Nb3Sb2S6 (space group P63/mcm) was studied in r²SCAN, where its CIELAB lightness L* equals 68, its CIELAB a* (+ red, − green) equals 4, its CIELAB b* equals 0.00 and its chroma C* equals 4.
Within r²SCAN, Sc3ZrMn8 (space group P1) is found to have a magnetisation μ0M of 0.038 T and a degree of spin polarisation at the Fermi energy of -13 %.